Simulation summary

orthorhombic VNiPt (space group Imm2)
functional: r2SCAN
formation energy per atom: -0.45 eV per atom

rhombohedral KPt3BiS2 (space group R-3m)
functional: r²SCAN+rVV10
remark: the magnetic order is undecided
total magnetic moment per atom: 0.00 μB/atom